First-principles data

| Formula | Symmetry | Case | Theory | Remark | Result |
|---|---|---|---|---|---|
| alpha-GaN | - | Fe_Ga-In_Ga complex, spin magnetic moments of 4 and 5 μB in charge states +1 and 0, respectively | r2SCAN | such values missed their lab check | accepting-mode phonon energy ħΩ for charge state +1, along the +1/0 configuration coordinate 38 meV; E_rel (q = 0, from the q = +1 geometry) 0.42 eV; Huang–Rhys S of the final charge state 0 after a vertical transition at the geometry of charge state +1 7.4; accepting-mode phonon energy ħΩ for charge state 0, along the +1/0 configuration coordinate 46 meV; emission FWHM at 0 K for electron capture in charge state +1 0.40 eV |
| monoclinic ZrO2 | P2_1/c | Se_O, 3-fold Zr-coordinated O site, mean distance 2.09 Å, total magnetic moment 0 μB for q = +8 and 1 μB for q = +7 | r2SCAN | it has rearranged away from the named sites; one charge is never the lowest (negative U); an unsure charge correction; such values missed their lab check | accepting-mode phonon energy ħΩ for charge state +8, along the +8/+7 configuration coordinate 33 meV; E_rel (q = +7, from the q = +8 geometry) 1.96 eV; Huang–Rhys S of the final charge state +7 after a vertical transition at the geometry of charge state +8 73; accepting-mode phonon energy ħΩ for charge state +7, along the +8/+7 configuration coordinate 24 meV; emission FWHM at 0 K for electron capture in charge state +8 0.55 eV |
| zinc-blende GaAs | F-43m | F on As's site, net spin 1 μB at charge +1 and 0 μB at charge 0 | HISS | one charge is never the lowest (negative U); it has rearranged away from the named sites; one vibration describes it poorly; such values missed their lab check | accepting-mode phonon energy ħΩ for charge state +1, along the +1/0 configuration coordinate 11 meV; Huang–Rhys S of the final charge state 0 after a vertical transition at the geometry of charge state +1 57; accepting-mode phonon energy ħΩ for charge state 0, along the +1/0 configuration coordinate 15 meV; emission FWHM at 0 K for electron capture in charge state +1 0.12 eV |
| baddeleyite-type HfO2 | - | Va_Hf-H_i complex, net spin moment: 0 μB for charge +1, 1 μB for charge 0, metastable defect configuration for charge +1 | HISS | may be a broken-symmetry spin state; such values missed their lab check | accepting-mode phonon energy ħΩ for charge state +1, along the +1/0 configuration coordinate 26 meV; E_rel (q = 0, from the q = +1 geometry) 1.39 eV; Huang–Rhys S of the final charge state 0 after a vertical transition at the geometry of charge state +1 43; accepting-mode phonon energy ħΩ for charge state 0, along the +1/0 configuration coordinate 28 meV; emission FWHM at 0 K for electron capture in charge state +1 0.53 eV |
| diamond cubic Si | Fd-3m | Ge on Si's site next to interstitial F, net spin 1 μB at charge 0 and 0 μB at charge -1, in a metastable form at charge 0 | DD-r²SCAN | one charge is never the lowest (negative U); the pair isn't bound at some charges; such values missed their lab check | accepting-mode phonon energy ħΩ for charge state 0, along the 0/-1 configuration coordinate 25 meV; E_rel (q = -1, from the q = 0 geometry) 0.17 eV; Huang–Rhys S of the final charge state -1 after a vertical transition at the geometry of charge state 0 5.3; accepting-mode phonon energy ħΩ for charge state -1, along the 0/-1 configuration coordinate 32 meV; emission FWHM at 0 K for electron capture in charge state 0 0.19 eV |
| ZnGaInO4 | P2/m | Li_Zn-F_i complex, no cation disorder, net spin moment per supercell 2 μB in charge state 0 and 1 μB in charge state -1 | DD-r²SCAN | the same atoms are lower as another defect; such values missed their lab check | accepting-mode phonon energy ħΩ for charge state 0, along the 0/-1 configuration coordinate 26 meV; E_rel (q = -1, from the q = 0 geometry) 1.55 eV; Huang–Rhys S of the final charge state -1 after a vertical transition at the geometry of charge state 0 45; accepting-mode phonon energy ħΩ for charge state -1, along the 0/-1 configuration coordinate 31 meV |
| ordered Hf0.5Zr0.5O2 | Pc | Va_O-Va_Zr complex, 2Hf+1Zr-coordinated O site (mean 2.11 Å), net spin polarization 1 μB in the +1 charge state and 0 μB in the 0 charge state, 0 state taken in its metastable configuration | r2SCAN | such values missed their lab check | accepting-mode phonon energy ħΩ for charge state +1, along the +1/0 configuration coordinate 34 meV; E_rel (q = 0, from the q = +1 geometry) 1.46 eV; Huang–Rhys S of the final charge state 0 after a vertical transition at the geometry of charge state +1 35; accepting-mode phonon energy ħΩ for charge state 0, along the +1/0 configuration coordinate 37 meV; emission FWHM at 0 K for electron capture in charge state +1 0.59 eV |
| ZnTe | F-43m | Va_Zn, spin magnetic moments of 0 and 1 μB in charge states 0 and -1, respectively | DD-r²SCAN | the spin is unsure; one vibration describes it poorly; such values missed their lab check | accepting-mode phonon energy ħΩ for charge state 0, along the 0/-1 configuration coordinate 15 meV; Huang–Rhys S of the final charge state -1 after a vertical transition at the geometry of charge state 0 96; accepting-mode phonon energy ħΩ for charge state -1, along the 0/-1 configuration coordinate 16 meV; emission FWHM at 0 K for electron capture in charge state 0 0.24 eV |
| rutile SnO2 | P4_2/mnm | N_O, spin magnetic moments of 2 and 1 μB in charge states +1 and 0, respectively | HSE06 | one charge is never the lowest (negative U); such values missed their lab check | accepting-mode phonon energy ħΩ for charge state +1, along the +1/0 configuration coordinate 24 meV; E_rel (q = 0, from the q = +1 geometry) 1.33 eV; Huang–Rhys S of the final charge state 0 after a vertical transition at the geometry of charge state +1 34; accepting-mode phonon energy ħΩ for charge state 0, along the +1/0 configuration coordinate 35 meV; emission FWHM at 0 K for electron capture in charge state +1 0.56 eV |